DFT results

Compound & Space group & System & Method & Result & lab value \\
\hline
monoclinic Pd$_{2}$Co$_{3}$ & #12 & - & MACE-MPA-0 (machine-learned potential) & lowest optical phonon at the zone centre (negative if imaginary) 120.7 cm⁻¹ & - \\
tetragonal AlLuBi$_{2}$O$_{6}$ & #123 & fixed Bi$_{2}$ScAlO$_{6}$ cell & PBEsol & mean distance to the nearest neighbour 2.038 Å; mean distance from the Lu site to its 6 nearest neighbours 2.004 Å & - \\
trigonal CdPbTe$_{2}$ & #156 & - & PBE & lattice constant a 4.673 Å; lattice constant c 8.793 Å; density 5.739 g/cm³; mean distance to the nearest neighbour 2.929 Å & - \\
GaP & - & - & PBE & static dielectric constant 12.9 & static permittivity 11.1 (cubic) \\
monoclinic BiTl$_{2}$SbTe$_{4}$ & #12 & - & r²SCAN & formation energy -0.30 eV per atom & - \\
orthorhombic Ge$_{8}$SiC & #44 & shear strain of +2.25% between the [100] and [010] directions & PBE & density of states within about 0.2 eV of the Fermi level 0.107 states/eV per atom; energy relative to the unstrained cell 1.288 meV/atom; shear stress 0.872 GPa & - \\
ReMo$_{2}$S$_{3}$Se$_{3}$ & - & 2D slab, biaxial strain ε$_{∥}$ = -2% & PBE & mean distance to the nearest neighbour 2.434 Å; height between the outermost atoms 3.501 Å; shortest distance from Re to its first shell of neighbours 2.396 Å; longest distance from Re to its first shell of neighbours 2.540 Å & - \\
Re2FeCu & Pmm2 & -1.2% uniaxial strain along [001] & PBE & magnetic moment 0.36 μB per atom & - \\
ZnO & - & ε_[11-20] = +1%, uniaxial & Tersoff (force field) & lowest optical phonon at the zone centre (negative if imaginary) 129.0 cm⁻¹ & - \\
cubic ordered Sn$_{0.125}$Si$_{0.375}$Ge$_{0.5}$ & #215 & - & PBE & formation energy 0.09 eV per atom & - \\
orthorhombic Pd$_{2}$CoMn & #47 & ε_[001] = +0.5%, uniaxial & PBE & density of states within about 0.2 eV of the Fermi level 0.828 states/eV per atom; mean Fermi velocity 3.069 10⁵ m/s; spin polarisation near the Fermi level -62.64 %; largest spin moment on one atom 3.627 μB; energy relative to the unstrained cell 0.248 meV/atom; uniaxial stress, positive in tension 0.992 GPa & - \\
monoclinic Cd$_{2}$ZnMg$_{3}$S$_{3}$Se$_{3}$ & #8 & ε_[010] = +1.5%, uniaxial & r²SCAN & electron effective mass 0.19 electron masses & - \\